{"compound": "MgHfPb2O6", "space_group": "F-43m, no. 216", "method": "GGA-PBEsol", "V/N [A^3/atom]": 14.2}
{"compound": "Ca2N2S", "space_group": "C2/c, no. 15", "method": "PET-OMat-S (machine-learned potential)", "V/N [A^3/atom]": 17.7}